Within r²SCAN+rVV10, a top Sc atom (originally bonded to 6 F) carrying 1 OCH3 (the surface has 1 F fewer) on ScF3 (100) facet at its site of sixfold coordination (1.62 nm² surface cell) is found to have a Bader net atomic charge (NAC) of Sc of 2.25 e, a total net charge on the ligands (Bader) of -0.65 e, a Δz(Sc), outward positive of -0.34 Å, a shortest surface bond of the Sc atom of 2.02 Å and a number of bonds anchoring the scandium atom to the surface that remain of 5.